DFT results

ZrTe$_{2}$S (P2$_{1}$/m)
functional: LDA
density of states N(E) averaged over approximately E$_{F}$ ± 0.4 eV: 0.234 states/eV per atom